Formula	Space group	Case	Method	Remark	Result
GeS3Sn	P2_1/c, no. 14	free holes	HSE06 with spin–orbit coupling	-	600 K Seebeck coefficient when doped to 1e+18 carriers per cubic centimeter 555 μV/K; 600 K Seebeck coefficient when doped to 1e+19 carriers per cubic centimeter 359 μV/K; 600 K Seebeck coefficient when doped to 1e+20 carriers per cubic centimeter 176 μV/K; 600 K Seebeck coefficient when doped to 1e+21 carriers per cubic centimeter 73 μV/K
As4Ba2CaIn2	C2/m, no. 12	free carriers (electrons)	HSE06 with spin–orbit coupling	-	600 K Seebeck coefficient when doped to 1e+18 carriers per cubic centimeter -492 μV/K; 600 K Seebeck coefficient when doped to 1e+19 carriers per cubic centimeter -302 μV/K; 600 K Seebeck coefficient when doped to 1e+20 carriers per cubic centimeter -152 μV/K; 600 K Seebeck coefficient when doped to 1e+21 carriers per cubic centimeter -32 μV/K
O6Si2Ti	C2/c, no. 15	free carriers (electrons)	r2SCAN with spin–orbit coupling	The electrons are so heavy that they may hop rather than move in bands, which the calculation assumes	600 K Seebeck coefficient when doped to 1e+18 carriers per cubic centimeter -825 μV/K; 600 K Seebeck coefficient when doped to 1e+19 carriers per cubic centimeter -626 μV/K; 600 K Seebeck coefficient when doped to 1e+20 carriers per cubic centimeter -428 μV/K; 600 K Seebeck coefficient when doped to 1e+21 carriers per cubic centimeter -228 μV/K
Ag2F8Zn3	C2/m, no. 12	free carriers (electrons)	HSE06 with spin–orbit coupling	-	600 K Seebeck coefficient when doped to 1e+18 carriers per cubic centimeter -496 μV/K; 600 K Seebeck coefficient when doped to 1e+19 carriers per cubic centimeter -300 μV/K; 600 K Seebeck coefficient when doped to 1e+20 carriers per cubic centimeter -125 μV/K
GeHgS	Pmmn, no. 59	free carriers (electrons)	r2SCAN with spin–orbit coupling	The undoped crystal's own electrons and holes change the coefficient by 10 μV/K or more up to 10²⁰ per cm³ at 300 K, up to 10²⁰ at 600 K and up to 10²⁰ at 900 K, and the second set's often at heavier doping and lower temperature too. Those values hang on the overlap, and on giving electrons and holes the same relaxation time. r2SCAN can close a real gap. HSE06 gives these bands no gap	600 K Seebeck coefficient when doped to 1e+18 carriers per cubic centimeter -14 μV/K; 600 K Seebeck coefficient when doped to 1e+19 carriers per cubic centimeter -16 μV/K; 600 K Seebeck coefficient when doped to 1e+20 carriers per cubic centimeter -29 μV/K; 600 K Seebeck coefficient when doped to 1e+21 carriers per cubic centimeter -64 μV/K
Bi6HfO8(PO4)2	C2	holes	HSE06 with spin–orbit coupling	-	600 K Seebeck coefficient when doped to 1e+18 carriers per cubic centimeter 760 μV/K; 600 K Seebeck coefficient when doped to 1e+19 carriers per cubic centimeter 561 μV/K; 600 K Seebeck coefficient when doped to 1e+20 carriers per cubic centimeter 363 μV/K; 600 K Seebeck coefficient when doped to 1e+21 carriers per cubic centimeter 169 μV/K
spinel zinc gallate	Fd-3m, no. 227	free carriers (electrons)	r2SCAN with spin–orbit coupling	-	600 K Seebeck coefficient when doped to 1e+18 carriers per cubic centimeter -414 μV/K; 600 K Seebeck coefficient when doped to 1e+19 carriers per cubic centimeter -222 μV/K; 600 K Seebeck coefficient when doped to 1e+20 carriers per cubic centimeter -75 μV/K
wurtzite-stannite CdCu2S4Si	-	free holes	r2SCAN with spin–orbit coupling	-	600 K Seebeck coefficient when doped to 1e+18 carriers per cubic centimeter 684 μV/K; 600 K Seebeck coefficient when doped to 1e+19 carriers per cubic centimeter 486 μV/K; 600 K Seebeck coefficient when doped to 1e+20 carriers per cubic centimeter 297 μV/K; 600 K Seebeck coefficient when doped to 1e+21 carriers per cubic centimeter 147 μV/K
AuKSe	Cmcm, no. 63	free carriers (electrons)	HSE06 with spin–orbit coupling	-	600 K Seebeck coefficient when doped to 1e+18 carriers per cubic centimeter -538 μV/K; 600 K Seebeck coefficient when doped to 1e+19 carriers per cubic centimeter -341 μV/K; 600 K Seebeck coefficient when doped to 1e+20 carriers per cubic centimeter -160 μV/K; 600 K Seebeck coefficient when doped to 1e+21 carriers per cubic centimeter -71 μV/K
AlCaGaSe4	P4/nbm, no. 125	free holes	r2SCAN with spin–orbit coupling	-	600 K Seebeck coefficient when doped to 1e+18 carriers per cubic centimeter 679 μV/K; 600 K Seebeck coefficient when doped to 1e+19 carriers per cubic centimeter 480 μV/K; 600 K Seebeck coefficient when doped to 1e+20 carriers per cubic centimeter 285 μV/K; 600 K Seebeck coefficient when doped to 1e+21 carriers per cubic centimeter 109 μV/K
AlCuMg14O16	Pmmm, no. 47	free holes	r2SCAN with spin–orbit coupling	The undoped crystal's own electrons and holes change the coefficient by 10 μV/K or more up to 10¹⁸ per cm³ at 900 K, and the second set's often at heavier doping and lower temperature too. Those values hang on the gap, and on giving electrons and holes the same relaxation time. r2SCAN usually makes a gap too narrow. HSE06 gives these bands a gap of 2.64 eV	600 K Seebeck coefficient when doped to 1e+18 carriers per cubic centimeter 731 μV/K; 600 K Seebeck coefficient when doped to 1e+19 carriers per cubic centimeter 532 μV/K; 600 K Seebeck coefficient when doped to 1e+20 carriers per cubic centimeter 333 μV/K; 600 K Seebeck coefficient when doped to 1e+21 carriers per cubic centimeter 123 μV/K
MgGaAlTe2Se2	P1	holes	r2SCAN with spin–orbit coupling	-	600 K Seebeck coefficient when doped to 1e+18 carriers per cubic centimeter 710 μV/K; 600 K Seebeck coefficient when doped to 1e+19 carriers per cubic centimeter 511 μV/K; 600 K Seebeck coefficient when doped to 1e+20 carriers per cubic centimeter 316 μV/K; 600 K Seebeck coefficient when doped to 1e+21 carriers per cubic centimeter 137 μV/K